Computed values

crystal & symmetry & method & remark & result \\
\hline
hexagonal Ag$_3$Zn$_3$Al & P6$_3$/m & PET-OMat-S (machine-learned potential) & - & shear modulus (Hill average) 21.05 GPa; Young's modulus (Hill average) 58.30 GPa; elastic constant C11 107.8 GPa; elastic constant C12 71.18 GPa; elastic constant C13 74.73 GPa; elastic constant C33 103.5 GPa \\
CoCu2Al & R3m & PET-OMat-S (machine-learned potential) & - & shear modulus (Hill average) 50.53 GPa; Young's modulus (Hill average) 134.8 GPa; elastic constant C11 213.3 GPa; elastic constant C12 100.7 GPa; elastic constant C13 84.55 GPa; elastic constant C33 252.0 GPa \\
monoclinic Ba$_2$OHI & C2/m & MACE-MPA-0 (machine-learned potential) & - & shear modulus (Hill average) 14.68 GPa; Young's modulus (Hill average) 37.22 GPa; Poisson's ratio (Hill average) 0.267; longitudinal speed of sound in a polycrystal 3.150 km/s; transverse speed of sound in a polycrystal 1.776 km/s; elastic Debye temperature 189.6 K \\
orthorhombic FeCu$_2$Pt$_2$Pd$_4$ & Imm2 & SevenNet-0 (machine-learned potential) & - & shear modulus (Hill average) 37.83 GPa; Young's modulus (Hill average) 104.3 GPa; highest zone-centre vibration of the computed cell 194.2 cm⁻¹; energy of mixing from FePt4Pd4 and FeCu4Pd4 in the I4/mmm structure -30.20 meV/atom; Poisson's ratio (Hill average) 0.379; longitudinal speed of sound in a polycrystal 3.887 km/s \\
CoRh2Pd12 & C2/m & SevenNet-0 (machine-learned potential) & - & shear modulus (Hill average) 48.25 GPa; Young's modulus (Hill average) 132.2 GPa; highest zone-centre vibration of the computed cell 176.0 cm⁻¹; energy of mixing from RhPd4 and CoPd4 in the R-3m structure 2.932 meV/atom; Poisson's ratio (Hill average) 0.370; longitudinal speed of sound in a polycrystal 4.544 km/s \\
monoclinic CsAlTe$_2$ & C2/c & HSE06 hybrid DFT & - & shear modulus (Hill average) 5.08 GPa; Young's modulus (Hill average) 13.02 GPa; Poisson's ratio (Hill average) 0.282; longitudinal speed of sound in a polycrystal 2.041 km/s; transverse speed of sound in a polycrystal 1.124 km/s; elastic Debye temperature 106.6 K \\
Sc2TeS & P63/mmc & MACE-MPA-0 (machine-learned potential) & - & shear modulus (Hill average) 50.83 GPa; Young's modulus (Hill average) 124.7 GPa; elastic constant C11 131.0 GPa; elastic constant C12 42.72 GPa; elastic constant C13 50.07 GPa; elastic constant C33 136.9 GPa \\
monoclinic Y$_4$Ni$_3$PdSi$_2$ & Cm & PET-OMat-S (machine-learned potential) & - & shear modulus (Hill average) 34.28 GPa; Young's modulus (Hill average) 91.97 GPa; highest zone-centre vibration of the computed cell 335.8 cm⁻¹; energy of mixing from Y2Ni2Si and Y2Pd2Si in the Immm structure 2.731 meV/atom; Poisson's ratio (Hill average) 0.341; longitudinal speed of sound in a polycrystal 4.789 km/s \\
Ba3Ti2O6 & I4/mmm & SevenNet-l3i5 (machine-learned potential) & - & shear modulus (Hill average) 49.89 GPa; Young's modulus (Hill average) 127.4 GPa; elastic constant C11 175.9 GPa; elastic constant C12 85.49 GPa; elastic constant C13 54.33 GPa; elastic constant C33 132.7 GPa \\
orthorhombic LaPtSiGe & Amm2 & PET-OMat-S (machine-learned potential) & - & shear modulus (Hill average) 48.88 GPa; Young's modulus (Hill average) 126.7 GPa; highest zone-centre vibration of the computed cell 339.1 cm⁻¹; energy of mixing from LaPtSi2 and LaPtGe2 in the Cmcm structure 10.67 meV/atom; Poisson's ratio (Hill average) 0.296; longitudinal speed of sound in a polycrystal 4.389 km/s \\
B3AlNAs2P & Amm2 & MACE-MPA-0 (machine-learned potential) & - & shear modulus (Hill average) 60.68 GPa; Young's modulus (Hill average) 158.0 GPa; highest zone-centre vibration of the computed cell 571.0 cm⁻¹; energy of mixing from B3AlNP3 and B3AlNAs3 in the Amm2 structure 10.84 meV/atom; Poisson's ratio (Hill average) 0.302; longitudinal speed of sound in a polycrystal 7.214 km/s \\
Pb2ZnSnSe2Te2 & P-1 & MACE-MPA-0 (machine-learned potential) & - & shear modulus (Hill average) 15.15 GPa; Young's modulus (Hill average) 40.06 GPa; highest zone-centre vibration of the computed cell 137.1 cm⁻¹; Poisson's ratio (Hill average) 0.322; longitudinal speed of sound in a polycrystal 2.849 km/s; transverse speed of sound in a polycrystal 1.459 km/s \\
Li2ThBr6 & P-31m, trigonal & rVV10 & - & shear modulus (Hill average) 8.40 GPa; Young's modulus (Hill average) 21.72 GPa; elastic constant C11 36.76 GPa; elastic constant C12 13.12 GPa; elastic constant C13 8.70 GPa \\
orthorhombic MgZn$_4$S$_4$Se & Imm2 & MACE-MPA-0 (machine-learned potential) & - & shear modulus (Hill average) 27.07 GPa; Young's modulus (Hill average) 71.22 GPa; Poisson's ratio (Hill average) 0.316; longitudinal speed of sound in a polycrystal 5.133 km/s; transverse speed of sound in a polycrystal 2.665 km/s; elastic Debye temperature 319.4 K \\
La2Cu3Pd3Ni4 & Cmmm & MACE-MPA-0 (machine-learned potential) & - & shear modulus (Hill average) 48.92 GPa; Young's modulus (Hill average) 129.1 GPa; highest zone-centre vibration of the computed cell 276.2 cm⁻¹; energy of mixing from LaPd3Ni2 and LaCu3Ni2 in the P6/mmm structure -29.80 meV/atom; Poisson's ratio (Hill average) 0.319; longitudinal speed of sound in a polycrystal 4.605 km/s \\
hexagonal Ru$_3$Ge & P6$_3$/mmc & r2SCAN meta-GGA & - & shear modulus (Hill average) 18.99 GPa; Young's modulus (Hill average) 55.66 GPa; elastic constant C11 304.8 GPa; elastic constant C12 286.2 GPa; elastic constant C13 204.1 GPa; elastic constant C33 458.8 GPa \\
Ag2SiTe3 & Cmc21 & PET-OMat-S (machine-learned potential) & - & shear modulus (Hill average) 12.76 GPa; Young's modulus (Hill average) 34.41 GPa; Poisson's ratio (Hill average) 0.348; longitudinal speed of sound in a polycrystal 3.146 km/s; transverse speed of sound in a polycrystal 1.518 km/s; elastic Debye temperature 161.2 K \\
monoclinic Ba$_2$Ag$_2$Al$_2$Ga$_3$Sn & C2 & SevenNet-l3i5 (machine-learned potential) & - & shear modulus (Hill average) 14.13 GPa; Young's modulus (Hill average) 38.65 GPa; highest zone-centre vibration of the computed cell 215.9 cm⁻¹; energy of mixing from BaAgAlGa2 and BaAgAlSn2 in the Imm2 structure -14.97 meV/atom; Poisson's ratio (Hill average) 0.368; longitudinal speed of sound in a polycrystal 3.393 km/s \\
orthorhombic CdZn$_4$Se$_3$Te$_2$ & Imm2 & PET-OMat-S (machine-learned potential) & - & shear modulus (Hill average) 21.89 GPa; Young's modulus (Hill average) 56.87 GPa; Poisson's ratio (Hill average) 0.299; longitudinal speed of sound in a polycrystal 3.797 km/s; transverse speed of sound in a polycrystal 2.033 km/s; elastic Debye temperature 224.9 K \\
CaNb2IrPt & Fmm2 & PET-OMAD-S (machine-learned potential) & - & shear modulus (Hill average) 43.56 GPa; Young's modulus (Hill average) 118.7 GPa; Poisson's ratio (Hill average) 0.362; longitudinal speed of sound in a polycrystal 4.511 km/s; transverse speed of sound in a polycrystal 2.095 km/s; elastic Debye temperature 256.6 K \\
tetragonal La$_2$PdGa$_{10}$ & I4/mmm & PET-OMat-S (machine-learned potential) & - & shear modulus (Hill average) 23.38 GPa; Young's modulus (Hill average) 62.75 GPa; elastic constant C11 90.45 GPa; elastic constant C12 54.46 GPa; elastic constant C13 51.77 GPa; elastic constant C33 100.2 GPa \\
hexagonal Ni$_7$Cu$_2$ & P-62m & EAM (force field) & - & shear modulus (Hill average) 48.53 GPa; Young's modulus (Hill average) 131.9 GPa; elastic constant C11 232.8 GPa; elastic constant C12 129.1 GPa; elastic constant C13 90.58 GPa; elastic constant C33 314.1 GPa \\
tetragonal ordered Ta$_{0.5}$Nb$_{0.5}$Sn$_2$ & I422 & PET-OMat-S (machine-learned potential) & - & shear modulus (Hill average) 46.96 GPa; Young's modulus (Hill average) 119.5 GPa; energy of mixing from TaSn2 and NbSn2 in the I4/mcm structure 2.440 meV/atom; Poisson's ratio (Hill average) 0.272; longitudinal speed of sound in a polycrystal 4.071 km/s; transverse speed of sound in a polycrystal 2.279 km/s \\
Al4SnSiTe2 & I-4 & SevenNet-0 (machine-learned potential) & - & shear modulus (Hill average) 15.18 GPa; Young's modulus (Hill average) 40.99 GPa; highest zone-centre vibration of the computed cell 369.4 cm⁻¹; energy of mixing from Al2SiTe and Al2SnTe in the I-42d structure -1.075 meV/atom; Poisson's ratio (Hill average) 0.351; longitudinal speed of sound in a polycrystal 4.264 km/s \\
cubic CrMnRuSb & F-43m & PET-OMat-S (machine-learned potential) & - & shear modulus (Hill average) 61.82 GPa; Young's modulus (Hill average) 159.4 GPa; elastic constant C11 171.2 GPa; elastic constant C12 103.8 GPa; elastic constant C44 92.72 GPa; Poisson's ratio (Hill average) 0.289 \\
MgLa4Cu & P4/mmm & PET-OMAD-S (machine-learned potential) & doubtful: it relaxed to a cell whose proportions differ from the given one's by over 8% & shear modulus (Hill average) 10.41 GPa; Young's modulus (Hill average) 28.28 GPa; elastic constant C11 45.19 GPa; elastic constant C12 26.03 GPa; elastic constant C13 28.70 GPa; elastic constant C33 40.98 GPa \\
tetragonal Ba$_2$Sr$_4$TiO$_8$ & I4/mmm & SevenNet-l3i5+D3(BJ) (machine-learned potential) & - & shear modulus (Hill average) 48.14 GPa; Young's modulus (Hill average) 121.6 GPa; highest zone-centre vibration of the computed cell 539.2 cm⁻¹; Poisson's ratio (Hill average) 0.263; longitudinal speed of sound in a polycrystal 5.546 km/s; transverse speed of sound in a polycrystal 3.144 km/s \\
trigonal ordered HfS$_{0.5}$Te$_{1.5}$ & P-3m1 & rev-vdW-DF2 & - & shear modulus (Hill average) 19.37 GPa; Young's modulus (Hill average) 46.73 GPa; elastic constant C11 85.53 GPa; elastic constant C12 16.73 GPa; elastic constant C13 8.35 GPa; elastic constant C33 30.92 GPa \\
rhombohedral CaS$_2$O$_6$ & R3 & rVV10 & - & shear modulus (Hill average) 5.81 GPa; Young's modulus (Hill average) 15.13 GPa; elastic constant C11 38.12 GPa; elastic constant C12 18.29 GPa; elastic constant C13 -1.39 GPa \\
tetragonal Y$_6$Ag$_4$AlGa & I4/mmm & PET-OMat-S (machine-learned potential) & - & shear modulus (Hill average) 29.33 GPa; Young's modulus (Hill average) 76.29 GPa; highest zone-centre vibration of the computed cell 251.4 cm⁻¹; energy of mixing from Y3Ag2Al and Y3Ag2Ga in the P4/mmm structure 2.743 meV/atom; Poisson's ratio (Hill average) 0.300; longitudinal speed of sound in a polycrystal 4.088 km/s \\
tetragonal Fe$_3$RhCo$_2$ & P4/mmm & PET-OMat-S (machine-learned potential) & - & shear modulus (Hill average) 69.28 GPa; Young's modulus (Hill average) 183.3 GPa; elastic constant C11 222.3 GPa; elastic constant C12 145.4 GPa; elastic constant C13 151.4 GPa; elastic constant C33 212.5 GPa \\
monoclinic Ca$_2$Fe$_2$O$_4$BrCl & Cm & CHGNet 0.3.0 (machine-learned potential) & - & shear modulus (Hill average) 18.57 GPa; Young's modulus (Hill average) 49.45 GPa; highest zone-centre vibration of the computed cell 513.1 cm⁻¹; energy of mixing from CaFeO2Cl and CaFeO2Br in the C2/m structure 1.110 meV/atom; Poisson's ratio (Hill average) 0.332; longitudinal speed of sound in a polycrystal 4.567 km/s \\